| compound | system | theory | remark | relative enthalpy ΔH with respect to AbA BcB stacking [meV per unit cell] | interlayer separation measured between the facing planes of atoms [Å] | potential step ΔV (upper minus lower vacuum) [mV] |
|---|---|---|---|---|---|---|
| bilayer of MoSSe (S-Mo-Se from the bottom) on MoSSe (Se-Mo-S from the bottom) with its upper layer shifted 1/6 of the cell's long diagonal from AbA AbA stacking | under a vertical pressure of 4 GPa, sites lettered from the bottom, anions in capitals, AbA BcB is at 1/3 | r²SCAN+rVV10 | not checked against measurements | 123.92 | 3.056 | -23.9 |